Calculated properties

Compound & Case & Theory & a-axis lattice constant [Å] & Lattice parameter c [Å] & Average of the 8 shortest interatomic distances from the doping site [Å] & ΔV$_{atom}$/V$_{atom}$ [%] \\
\hline
NiAs-type palladium monotelluride & Pd-site Ir, 1 in 16 & r²SCAN & 4.173 & 5.743 & 2.777 & -0.337 \\